Computed values

| Crystal | Symmetry | System | Method | Remark | Result |
|---|---|---|---|---|---|
| α-Al2O3 | - | La–O complex (La_Al–O_i), charge -1, spin 1/2, about C1 symmetry, nucleus: O with 3 Al at 1.80 to 1.99 Å and 1 O at 1.87 Å, part of the defect, 1.87 Å from the atom with the most spin | r2SCAN on HSE06 geometries | this charge is never the stable one; in a test radical the isotropic part was over 25% off the all-electron value | ¹⁷O hyperfine coupling (Axx + Ayy + Azz)/3 -87.7 MHz; ¹⁷O anisotropic hfi parameter (A∥ − a)/2 -76.8 MHz |
| monoclinic HfO2 | P21/c | F on O's site next to Y on Hf's site, charge +1, spin 1/2, on the O site with 3 Hf at a mean 2.08 Å, about C1 symmetry, nucleus: O with 3 Hf at 2.04 to 2.16 Å, 2.83 Å from the atom with the most spin | DFT-HSE06 | - | ¹⁷O hyperfine coupling (Axx + Ayy + Azz)/3 -6.34 MHz; ¹⁷O anisotropic hfi parameter (A∥ − a)/2 -6.71 MHz; Voronoi spin population of the atom 0.038 electrons; s contribution to the site's PAW-sphere spin magnetisation 0.001 electrons; PAW-sphere p spin population of the atom 0.034 electrons |
| HfO4Si | I41/amd | Al–Ti complex (Al_Si–Ti_Hf), charge +1, spin 1, about C1 symmetry, nucleus: O with 1 Al at 1.80 Å and 2 Hf at 2.20 to 2.36 Å, with the most spin | PBEsol on HSE06 geometries | - | ¹⁷O hyperfine coupling (Axx + Ayy + Azz)/3 -9.10 MHz; ¹⁷O anisotropic hfi parameter (A∥ − a)/2 -36.2 MHz; eQV_zz/h at the ¹⁷O nucleus -7.02 MHz; Voronoi spin population of the atom 0.496 electrons |
| HfZrO4 | Pc | Al on Zr's site next to N on O's site, polar orthorhombic phase, Hf and Zr in alternate (001) planes, charge +3, spin 1/2, on the O site with 1 Hf and 2 Zr at a mean 2.11 Å, about C1 symmetry, nucleus: O with 1 N at 1.35 Å and 2 Hf at 2.22 to 2.30 Å, 1.35 Å from the atom with the most spin | DD-PBE0 on HSE06 geometries | - | ¹⁷O hyperfine coupling (Axx + Ayy + Azz)/3 -11.5 MHz; ¹⁷O anisotropic hfi parameter (A∥ − a)/2 -22.5 MHz; eQV_zz/h at the ¹⁷O nucleus -13.1 MHz; Voronoi spin population of the atom 0.122 electrons |
| monoclinic O2Zr | - | Nb–F complex (Nb_Zr–F_i), charge -2, spin 1, about C1 symmetry, nucleus: O with 3 Zr at 2.14 to 2.22 Å and 1 Nb at 2.22 Å, 2.22 Å from the atom with the most spin | DD-PBE0 on HSE06 geometries | - | ¹⁷O hyperfine coupling (Axx + Ayy + Azz)/3 1.60 MHz; ¹⁷O anisotropic hfi parameter (A∥ − a)/2 1.46 MHz; eQV_zz/h at the ¹⁷O nucleus -0.77 MHz; Voronoi spin population of the atom 0.059 electrons |